Simulation summary

formula & symmetry & system & theory & remark & formation enthalpy [eV] \\
\hline
BeS$_{4}$Te$_{3}$Zn$_{6}$ & Cm & neutral point defect V$_{\mathrm{Te}}$ (next to 2 Be and 2 Zn), 28-atom cell, from the pure elements & GGA-PBEsol & - & 3.23 \\
NbCo4Ni & F-43m & neutral Nb vacancy, 24-atom cell, from the pure elements & HSE06 hybrid DFT & doubtful: it includes the strain energy of another functional's geometry & 1.56 \\
TaIrRh & P63/mmc & neutral Rh vacancy, 36-atom cell, from the pure elements & GGA-PBEsol & - & 0.94 \\
Al$_{5}$GaP$_{6}$ & P31m & neutral point defect Ga$_{\mathrm{Al}}$ (site 1 of 2), 36-atom cell, from the pure elements & DFT-LDA & doubtful: it includes the strain energy of another functional's geometry & 0.47 \\
HfMgNi$_{4}$ & F$\bar{4}$3m & neutral point defect H$_{\mathrm{i}}$, 24-atom cell, from the pure elements & r2SCAN meta-GGA & - & 0.32 \\
Sr8Sb5Te & I-4 & neutral Sr vacancy (site 1 of 2), 28-atom cell, from the pure elements & GAM & doubtful: it includes the strain energy of another functional's geometry & 2.13 \\
BaO$_{2}$Zn & Cmcm & neutral point defect V$_{\mathrm{O}}$ (site 2 of 2), 32-atom cell, from the pure elements & r2SCAN+D4 & - & 4.94 \\
AlCoHfIr & F$\bar{4}$3m & neutral point defect V$_{\mathrm{Al}}$, 32-atom cell, from the pure elements & r2SCAN meta-GGA & - & 4.11 \\
Ag12Ga3Sn & P4/mmm & neutral Ag vacancy (site 2 of 5), 32-atom cell, from the pure elements & HSE06 hybrid DFT & doubtful: it includes the strain energy of another functional's geometry & 0.58 \\
AuCr$_{4}$InS$_{8}$ & F$\bar{4}$3m & neutral point defect V$_{\mathrm{S}}$ (next to 3 Cr and 1 In), 28-atom cell, from the pure elements & PET-OMat-S (machine-learned potential) & - & 2.19 \\
V11Fe & C2/m & neutral V vacancy (site 1 of 5), 24-atom cell, Fe-rich & GGA-PBEsol & - & 2.42 \\
Hf$_{2}$S$_{10}$TaZr$_{2}$ & P$\bar{3}$m1 & neutral point defect V$_{\mathrm{S}}$ (site 2 of 5), 45-atom cell, from the pure elements & rVV10 & - & 2.62 \\
CoS$_{2}$Ti$_{6}$ & P31m & neutral point defect V$_{\mathrm{S}}$, 27-atom cell, from the pure elements & DFT-LDA & doubtful: it includes the strain energy of another functional's geometry & 5.33 \\
CaCoGa$_{4}$ & P2$_{1}$/m & neutral point defect Ca$_{\mathrm{i}}$, 24-atom cell, from the pure elements & PET-OMAD-S (machine-learned potential) & - & 1.41 \\
GaGeNi$_{2}$O$_{6}$ & R3 & neutral point defect V$_{\mathrm{O}}$ (site 1 of 2), 40-atom cell, from the pure elements & r2SCAN meta-GGA & - & 3.26 \\
GeMg$_{2}$PtSr & I4mm & neutral point defect V$_{\mathrm{Ge}}$, 25-atom cell, from the pure elements & r2SCAN-L & doubtful: it includes the strain energy of another functional's geometry & 1.50 \\